crystal; space group; case; theory; remark; result
tetragonal platinum indium phosphide (Pt5InP); P4/mmm; dilute Cu impurity; r²SCAN; "it replaces In; with a chemical potential of -2.02 eV for the replaced atom"; enthalpy of solution from the pure element -0.63 eV
triclinic ordered Hf0.875Zr0.125O2; P1; Al substitutional on Zr, growth conditions most conducive to defect formation; r²SCAN with HSE06 band edges; further charges may be stable; formation energy ΔE_f with the Fermi level at the center of the bandgap 0.71 eV
tetragonal SrZrO3; I4/mcm; Fe substitutional on Zr; HSE06; The perfect crystal gains by a distortion that a defect or a carrier set off in another calculation, so it is probably unstable at 0 K, and these numbers are for the undistorted form; "(0/-) acceptor level above the valence band 1.24 eV; (0/-) acceptor level below the conduction band 3.98 eV; (-/2-) double acceptor level above the valence band 3.70 eV; (-/2-) double acceptor level below the conduction band 1.53 eV"
orthorhombic LaGaOS2; Pbcm; Mg substitutional on La; DD-RSH-CAM; -; "(+/-) transition level above the valence band 1.11 eV; (+/-) transition level below the conduction band 2.32 eV"